Task: estimate the r2SCAN result for the interface between MgLa and AlN(000-1).
Answer: interfacial energy γ 1.29 J/m²

Task: estimate the r2SCAN result for ScNiGa2 on ZnS(001).
Answer: interfacial energy γ 0.30 J/m²

Task: estimate the r2SCAN result for the interface between TiAl and AlP(001).
Answer: interfacial energy γ 0.59 J/m²

Q: What does r2SCAN give for the interface between TiSi and β-Ga2O3(010)?
A: The interfacial energy γ is -0.61 J/m².

Q: What does r2SCAN give for the interface between Ir2Si and Si(001), with Bi segregated at the interface?
A: The interfacial energy γ is 0.20 J/m².

Q: What does r2SCAN give for the interface between NiSi and 6H-SiC(000-1)?
A: The interfacial energy γ is 1.90 J/m².

Task: estimate the r2SCAN result for NbB on SiGe(001).
Answer: interfacial energy γ 1.77 J/m²

Task: estimate the r2SCAN result for YH2 on α-Ga2O3(0001).
Answer: interfacial energy γ -4.03 J/m²

Q: What does r2SCAN give for ZrCu5 on diamond(111)?
A: The interfacial energy γ is 2.93 J/m².

Task: estimate the r2SCAN result for the interface between WSi2 and c-BN(110).
Answer: interfacial energy γ 4.41 J/m²

Q: What does r2SCAN give for the interface between Lu3Si5 and F-terminated diamond(111)?
A: The interfacial energy γ is -5.59 J/m².

Task: estimate the r2SCAN result for the interface between NiGa and ZnO(000-1).
Answer: interfacial energy γ 1.13 J/m²

Q: What does r2SCAN give for the interface between Ir and CdS(000-1)?
A: The interfacial energy γ is 1.49 J/m².

Q: What does r2SCAN give for MoNi3 on InAlP2(110)?
A: The interfacial energy γ is 0.72 J/m².

Task: estimate the r2SCAN result for VIr3 on AlN(000-1).
Answer: interfacial energy γ 2.55 J/m²

Task: estimate the r2SCAN result for the interface between YRh and Si(110).
Answer: interfacial energy γ 0.16 J/m²

Q: What does r2SCAN give for the interface between GdSi and Si(001), with In segregated at the interface?
A: The interfacial energy γ is 0.81 J/m².

Task: estimate the r2SCAN result for Mo3Os on diamond(111).
Answer: interfacial energy γ 4.01 J/m²

Q: What does r2SCAN give for the interface between La2Ni3 and CdZnTe2(001)?
A: The interfacial energy γ is -1.23 J/m².

Q: What does r2SCAN give for ScIn3 on 6H-SiC(000-1)?
A: The interfacial energy γ is 1.15 J/m².

Q: What does r2SCAN give for Ca on InGaP2(110)?
A: The interfacial energy γ is -2.95 J/m².

Q: What does r2SCAN give for the interface between MoIr and GaP(001)?
A: The interfacial energy γ is 1.18 J/m².

Q: What does r2SCAN give for the interface between Ti3Ir and Cd2SeTe(001)?
A: The interfacial energy γ is 0.28 J/m².

Q: What does r2SCAN give for the interface between HfRu and Ge(001)?
A: The interfacial energy γ is 1.16 J/m².